Simulation summary

When a (112̄0) slab of Ag₂Ca₂Ge₂La (R3̄m) (slab thickness = 6.8 Å) is calculated with PET-OMat-S (machine-learned potential), the surface energy is 0.76 J m-2.

When the (001) surface of CuGaOS (P21/c) (8.8 Å film) is calculated with HSE, the electron affinity is 3.49 eV.

When OSc₃Sn (P4/mbm) is calculated with GGA-PBEsol, the bulk modulus K is 105 GPa.

When a (101̄0) slab of AuCa₃Ge₂In₃ (P6̄2m) (slab thickness = 12.7 Å) is calculated with r²SCAN, the mean nearest-neighbor separation is 2.872 Å, the slab thickness d between the centres of the outermost atoms is 11.51 Å and the min. internuclear distance is 2.727 Å.

We ran HSEsol on an isolated sheet of PtSe₄V and found that its theoretical largest gap near E_F is 1.040 eV, its theoretical gap between the highest occupied and lowest unoccupied levels is 1.040 eV and its largest on-site spin moment is 1.310 μ_B.

We ran r²SCAN on AgDySn (P6₃mc) and found that its atomic volume is 24.0 Å³/atom.

We ran r²SCAN on a Cu substitutional on Pt in BaP₂Pt (P2/m) (1 of 8 replaced) and found that its energy of substitution is 1.87 eV.

We ran r2SCAN+SOC on Pd substituting for Rh in V6RhPt (Pm-3) (1 in 4) and found that its electronic density of states near the Fermi level (within about 0.4 eV) is 1.079 states/eV per atom.